First-principles data

Q: What does GGA-PBEsol give for Sc substituting for Ta in Ta2RhAl3 (space group P63/mmc) (1 in 12)?
A: The density of states within about 0.4 eV of the Fermi level is 0.624 states/eV per atom.